First-principles data

| Formula | Theory | Remark | Result |
|---|---|---|---|
| La24W76 glass | r2SCAN meta-GGA | a learned potential made the glass; the alloy has partly unmixed; this method failed its lab check | total thermal conductivity at 100 K 1.90 W/(m·K); total thermal conductivity at 150 K 2.73 W/(m·K); total thermal conductivity at 200 K 3.56 W/(m·K); total thermal conductivity at 250 K 4.39 W/(m·K); total thermal conductivity at 400 K 6.90 W/(m·K); total thermal conductivity at 500 K 8.59 W/(m·K) |
| amorphous Si91O9 at 2.122 g/cm³ | r2SCAN+rVV10 | a learned potential made the glass; this method failed its lab check; its conductivities tend to be low | Allen–Feldman thermal conductivity κAF at 300 K 0.677 W/(m·K); thermal diffusivity at 300 K 0.432 mm²/s |